First-principles data

## Sr8AuSb5 (space group I-4)
r²SCAN shifted to the HSE06 gap+SOC results
n(E ⊥ c) at 589 nm: 3.43
refractive index nc at 589 nm: 3.18

## ZrTi2ZnC (space group P4/mmm)
r2SCAN results
modulus of rigidity (G): 105 GPa
modulus of elasticity in tension: 254 GPa
Poisson's ratio ν: 0.22
calculated density: 5.61 g/cc
bulk modulus: 149 GPa
universal anisotropy index A^U: 0.30

## C7H4IN (space group P21/c)
r²SCAN+rVV10 results
nearest-neighbour C–H distance: 1.08 angstrom
nearest-neighbour C–N distance: 1.16 angstrom
dNN(C–C): 1.38 angstrom
nearest-neighbour C–I distance: 2.10 angstrom

## VMnAl (space group P3m1)
r2SCAN results
⟨μ_spin(V)⟩ including induced moments: 1.85 Bohr magnetons
⟨μ_spin(Mn)⟩ including induced moments: 2.68 Bohr magnetons

## Rb2PtH2 (space group I4/mmm)
r²SCAN+rVV10 results
energy above the convex hull: 10 meV/atom
atomisation energy per atom: 2.84 eV per atom
calculated density: 4.74 g/cc
formation energy with SOC: -0.321 eV per atom

## CuNiTeO6 (space group P42nm)
r²SCAN+U results
K0: 188 GPa

## Sr3Pu2HfAs6 (space group C2/m)
r²SCAN+rVV10 results
number of 4p electrons per arsenic atom in filled states: 4.1
occupied As 4p band centre relative to the VBM: -1.74 eV

## NiPdCuSn (space group I-4m2)
r2SCAN results
total DOS at the Fermi energy calculated with SOC: 0.42 per eV per atom